| compound | case | theory | remark | result |
|---|---|---|---|---|
| O-site vacancy in 5:1 Ga:Zn amorphous oxide (cation atomic ratio) | model 3 (174 atoms/cell), Fermi level at EC, reservoir ½O₂ | HSE06 | a learned potential made the glass; not checked against measurements; corrected for the glass's own relaxation | site-minimum formation energy, charge +2 3.14 eV |
| H_i in a-In-Ga-O (In:Ga = 1:2) | model 6 (180 atoms/cell), Fermi level at EC, reservoir ½H₂ | HSE06 | a learned potential made the glass; not checked against measurements | site-minimum formation energy, charge +1 -0.74 eV; most-stable-site formation energy (charge -1, only hydridic H counted at -1) 0.48 eV; energy of formation at the most favourable site as a hydroxyl group with two neighbouring trapped electrons (charge -1) 0.02 eV |
| H_i in a-Ga-Zn-O (Ga:Zn = 2:1) | model 4 (168 atoms/cell), Fermi level at EC, reservoir ½H₂ | DD-PBE0 | a learned potential made the glass; not checked against measurements; includes a lasting rearrangement of the glass | energy of formation at the most favourable site as a hydroxyl group with two neighbouring trapped electrons (charge -1) -0.49 eV |
| H interstitial in amorphous In-Ga-Zn-O (In:Ga:Zn = 2:1:1) | model 3 (171 atoms/cell), Fermi level at EC, reservoir ½H₂ | r²SCAN | a learned potential made the glass; not checked against measurements | site-minimum formation energy, charge +1 -1.49 eV; most-stable-site formation energy (charge -1, only hydridic H counted at -1) 1.02 eV |
| oxygen vacancy in low-density amorphous InGaZnO₄ (4.75 g/cm³) | model 6 (168 atoms/cell), Fermi level at EC, reservoir ½O₂ | DD-PBE0 | a learned potential made the glass; not checked against measurements | site-minimum formation energy, charge +2 4.14 eV; site-minimum formation energy, charge 0 2.55 eV |
| H interstitial in amorphous In-Ga-Zn-O (In:Ga:Zn = 4:2:3) | model 5 (168 atoms/cell), Fermi level at EC, reservoir ½H₂ | HISS | a learned potential made the glass; not checked against measurements; includes a lasting rearrangement of the glass | energy of formation at the most favourable site as a hydroxyl group with two neighbouring trapped electrons (charge -1) 0.21 eV |
| an O vacancy in amorphous In-Ga-Zn oxide (In:Ga:Zn = 1:4:1) | 174-atom sample no. 6, Fermi level at the conduction band minimum, against ½O2 | HSE06 | a learned potential made the glass; not checked against measurements | site-minimum formation energy, charge +2 3.32 eV; site-minimum formation energy, charge 0 2.69 eV |
| H_i in a-In-Zn-O (In:Zn = 1:3) | model 3 (153 atoms/cell), Fermi level at EC, reservoir ½H₂ | DD-PBE0 | a learned potential made the glass; not checked against measurements | site-minimum formation energy, charge +1 -1.36 eV; most-stable-site formation energy (charge -1, only hydridic H counted at -1) 0.62 eV; energy of formation at the most favourable site as a hydroxyl group with two neighbouring trapped electrons (charge -1) 0.55 eV |
| V_O defect in amorphous In-Ga-Zn oxide, In/Ga/Zn = 1/2/1 | model 5 (171 atoms/cell), Fermi level at EC, reservoir ½O₂ | HSE06 | a learned potential made the glass; not checked against measurements; corrected for the glass's own relaxation | site-minimum formation energy, charge +2 2.87 eV; site-minimum formation energy, charge 0 2.30 eV |
| H interstitial in amorphous In-Ga-Zn-O (In:Ga:Zn = 3:2:1) | model 7 (174 atoms/cell), Fermi level at EC, reservoir ½H₂ | DD-PBE0 | a learned potential made the glass; not checked against measurements | site-minimum formation energy, charge +1 -0.88 eV; most-stable-site formation energy (charge -1, only hydridic H counted at -1) 0.61 eV; energy of formation at the most favourable site as a hydroxyl group with two neighbouring trapped electrons (charge -1) -0.32 eV |
| H_i in a-In-Zn-O (In:Zn = 1:1) | model 3 (162 atoms/cell), Fermi level at EC, reservoir ½H₂ | HSE06 (relaxed in HSE06) | a learned potential made the glass; not checked against measurements; includes a lasting rearrangement of the glass | energy of formation at the most favourable site as a hydroxyl group with two neighbouring trapped electrons (charge -1) 0.71 eV |
| H interstitial in amorphous In-Ga-Zn-O (In:Ga:Zn = 10:1:1) | averaged over samples, Fermi level at EC, chemical potential from ½H₂ | HISS | a learned potential made the glass; not checked against measurements | site-minimum formation energy, charge +1 -1.52 eV; most-stable-site formation energy (charge -1, only hydridic H counted at -1) 0.26 eV |
| V_O defect in amorphous In-Ga-Zn oxide, In/Ga/Zn = 1/3/6 | model 7 (154 atoms/cell), Fermi level at EC, reservoir ½O₂ | HISS | a learned potential made the glass; not checked against measurements | site-minimum formation energy, charge +2 3.90 eV; site-minimum formation energy, charge 0 2.71 eV |
| H interstitial in amorphous In-Ga-Zn-O (In:Ga:Zn = 2:1:3) | model 6 (162 atoms/cell), Fermi level at EC, reservoir ½H₂ | DD-PBE0 | a learned potential made the glass; not checked against measurements | site-minimum formation energy, charge +1 -1.07 eV; most-stable-site formation energy (charge -1, only hydridic H counted at -1) 0.61 eV |
| V_O defect in amorphous In-Ga-Zn oxide, In/Ga/Zn = 4/1/1 | model 2 (174 atoms/cell), Fermi level at EC, reservoir ½O₂ | r²SCAN | a learned potential made the glass; not checked against measurements | site-minimum formation energy, charge 0 2.58 eV |
| H_i in a-In-Zn-O (In:Zn = 2:1) | model 7 (168 atoms/cell), Fermi level at EC, reservoir ½H₂ | HISS | a learned potential made the glass; not checked against measurements; includes a lasting rearrangement of the glass | energy of formation at the most favourable site as a hydroxyl group with two neighbouring trapped electrons (charge -1) -0.24 eV |
| H interstitial in amorphous In-Ga-Zn-O (In:Ga:Zn = 2:3:1) | model 8 (174 atoms/cell), Fermi level at EC, reservoir ½H₂ | r²SCAN | a learned potential made the glass; not checked against measurements | site-minimum formation energy, charge +1 -1.09 eV; most-stable-site formation energy (charge -1, only hydridic H counted at -1) 0.67 eV; energy of formation at the most favourable site as a hydroxyl group with two neighbouring trapped electrons (charge -1) 0.19 eV |
| an O vacancy in amorphous In-Ga oxide (In:Ga = 1:1) | 180-atom sample no. 8, Fermi level at the conduction band minimum, against ½O2 | HSE06 | a learned potential made the glass; not checked against measurements; corrected for the glass's own relaxation | site-minimum formation energy, charge +2 1.92 eV |
| V_O defect in amorphous In-Ga-Zn oxide, In/Ga/Zn = 1/1/2 | model 1 (162 atoms/cell), Fermi level at EC, reservoir ½O₂ | HSE06 | a learned potential made the glass; not checked against measurements; corrected for the glass's own relaxation | site-minimum formation energy, charge +2 2.39 eV |
| H interstitial in amorphous In-Ga-Zn-O (In:Ga:Zn = 3:1:1) | model 2 (168 atoms/cell), Fermi level at EC, reservoir ½H₂ | HSE06 (relaxed in HSE06) | a learned potential made the glass; not checked against measurements | site-minimum formation energy, charge +1 -1.30 eV; most-stable-site formation energy (charge -1, only hydridic H counted at -1) 0.97 eV; energy of formation at the most favourable site as a hydroxyl group with two neighbouring trapped electrons (charge -1) 0.33 eV |
| O-site vacancy in 1:1 Ga:Zn amorphous oxide (cation atomic ratio) | model 4 (162 atoms/cell), Fermi level at EC, reservoir ½O₂ | DD-PBE0 | a learned potential made the glass; not checked against measurements; corrected for the glass's own relaxation | site-minimum formation energy, charge +2 4.17 eV; site-minimum formation energy, charge 0 2.91 eV |
| interstitial H in amorphous In-Zn oxide (In:Zn = 5:1) | 174-atom sample no. 2, Fermi level at the conduction band minimum, against ½H2 | HSE06 | a learned potential made the glass; not checked against measurements | site-minimum formation energy, charge +1 -1.62 eV; most-stable-site formation energy (charge -1, only hydridic H counted at -1) 1.25 eV; energy of formation at the most favourable site as a hydroxyl group with two neighbouring trapped electrons (charge -1) 0.49 eV |
| oxygen vacancy (V_O) in a-In₂O₃ | model 6 (180 atoms/cell), Fermi level at EC, reservoir ½O₂ | r²SCAN | a learned potential made the glass; not checked against measurements; corrected for the glass's own relaxation | site-minimum formation energy, charge +2 1.22 eV |
| O-site vacancy in 1:5 Ga:Zn amorphous oxide (cation atomic ratio) | model 6 (150 atoms/cell), Fermi level at EC, reservoir ½O₂ | DD-PBE0 | a learned potential made the glass; not checked against measurements | site-minimum formation energy, charge 0 2.80 eV |
| V_O defect in amorphous In-Ga-Zn oxide, In/Ga/Zn = 5/1/6 | model 4 (162 atoms/cell), Fermi level at EC, reservoir ½O₂ | DD-PBE0 | a learned potential made the glass; not checked against measurements; corrected for the glass's own relaxation | site-minimum formation energy, charge +2 2.82 eV; site-minimum formation energy, charge 0 2.79 eV |
| oxygen vacancy (V_O) in a-Ga₂O₃ | model 4 (180 atoms/cell), Fermi level at EC, reservoir ½O₂ | DD-PBE0 | a learned potential made the glass; not checked against measurements; corrected for the glass's own relaxation | site-minimum formation energy, charge +2 4.88 eV |
| H_i in a-Ga-Zn-O (Ga:Zn = 1:2) | model 3 (156 atoms/cell), Fermi level at EC, reservoir ½H₂ | DD-PBE0 | a learned potential made the glass; not checked against measurements; includes a lasting rearrangement of the glass | energy of formation at the most favourable site as a hydroxyl group with two neighbouring trapped electrons (charge -1) -0.21 eV |
| interstitial H in amorphous In-Ga-Zn oxide (In:Ga:Zn = 2:1:2) | 161-atom sample no. 4, Fermi level at the conduction band minimum, against ½H2 | HISS | a learned potential made the glass; not checked against measurements; corrected for the glass's own relaxation | site-minimum formation energy, charge +1 -1.26 eV |